DFT results

SrCaO2 in P4/mmm by HSE → V/N 16 Å3/atom
CdGeN2 in I-4m2 by HISS → V/N 20 Å3/atom
NaLaHf2O6 in R3 by GGA-PBEsol → average electronic part of the relative permittivity 4.618, polarization-averaged long-wavelength refractive index 2.149, Δn (ne − no) -0.049
MgIn2SeS2Te in P1, at the lattice parameters of MgGa2SeS2Te by HSE → calculated lowest direct band-gap energy E_dir 2.312 eV
Ga8Sb7As in F-43m by GGA-PBEsol → V/N 28 Å3/atom
VO2(R) by DFT-LDA → lowest zone-center optical phonon frequency (negative if imaginary) -170.5 cm-1
Sn3SSe3Te2 in P3m1, at the lattice parameters of Pt3SSe3Te2 by r²SCAN+D3(BJ) (remark: without LO-TO splitting) → top zone-centre optical mode 307 cm-1
HfPdCu in I4mm by PET-MAD-S 1.6 (machine-learned potential) → K0 132 GPa
H2As2ZrO6 in P-3 by SevenNet-0+D3(BJ) (machine-learned potential) → stiffness matrix element C44 16.01 GPa, highest zone-center phonon frequency of the computed cell 2185 cm-1, Poisson's ratio (Hill) -0.080
YPt3P in P4mm, (001) plane strained biaxially by -3% by PET-MAD-S 1.6 (machine-learned potential) → strain energy 22.73 meV per atom, average in-plane stress (tensile positive) -7.530 GPa
Ca2MnO3 in Immm by BEEF-vdW → calculated band gap 0.0 eV
Cs2AgRhF6 in Fm-3m by SevenNet-0 (machine-learned potential) → K0 45 GPa
Ti6GaO in R-3 by r²SCAN → intrinsic resistivity at 300 K 93 uOhm cm
InGa3P4 in P3m1 by GFN1-xTB (tight binding) → V/N 23 Å3/atom
K2ThSnS4 in P2/m by PET-MAD-S 1.6 (machine-learned potential) → V/N 28 Å3/atom
Sr2Lu2AgAuS6 in Amm2 by PET-OMAD-S (machine-learned potential) → formation energy from the elements -1.5 eV per atom